Calculated properties

| crystal | space group | system | functional | ⟨δ⟩ relative to InSb [mm/s] |
|---|---|---|---|---|
| LaSb3Te6 | P21/m, monoclinic | 121Sb Mössbauer effect | r²SCAN+rVV10 | -5.94 |
| calcium lanthanum antimonide (CaLa3Sb4) | Pm-3m, cubic | 121Sb Mössbauer effect | r²SCAN+rVV10 | 0.78 |
| titanium antimonide (TiSb2) | C2/m, monoclinic | 121Sb Mössbauer effect | r²SCAN | -0.69 |
| calcium silver antimonide (CaAgSb) | P21/m, monoclinic | 121Sb Mössbauer effect | r²SCAN+rVV10 | 1.49 |